Task: estimate the DFT (PBEsol) result for PtPdSi2 (Pmc21).
Answer: density of states within about 0.2 eV of the Fermi level 0.240 states/eV per atom

Q: What does WC give for Ag3Au3Sn2 (P-6m2)?
A: The density of states within about 0.2 eV of the Fermi level is 0.284 states/eV per atom.